Calculated properties

## trigonal Al₃CuGe₂Y₃ in P31m, #157
r²SCAN+rVV10+SOC results
electronic density of states near the Fermi level (within about 0.4 eV): 0.382 states/eV per atom

## Rb2WF4Cl2 in C2/m, (010) surface, 12.3 Å film
optPBE-vdW results
electronic density of states near the Fermi level (within about 0.2 eV): 1.179 states/eV per atom